First-principles data

Within r2SCAN, sodium niobium oxide (Pc, no. 7) is found to have a largest coupling of a shear thickness vibration of 73.0 %, a largest transverse coefficient e31,f of a clamped film of 11.99 C/m² and a largest harvesting figure e31,f²/ε of 82.4 GPa.

Within r2SCAN, Nb₂Zr₃Ge₃ (P6₃/mcm, no. 193) is found to have a density of 7.56 g/cm³, a cohesive energy of 6.00 eV/atom and a states at Fermi level of 0.564 per eV per atom.

WSiO5 (P4/n) was studied in r2SCAN, where its volume equals 12.0 Å³/atom.

NiAs-type beryllium telluride was studied in r2SCAN, where its density equals 5.84 g/cm³, its energy above competing phases equals 568 meV/atom, its cohesive energy equals 2.93 eV/atom and its states at Fermi level equals 0.11 per eV per atom. In the lab, BeTe (F-43m) shows a cohesive energy of 661 kJ/mol (heats of formation). In the lab, BeTe (zincblende, F-43m) shows a density of 5.09 g/cm³ (calculated (X-ray) density).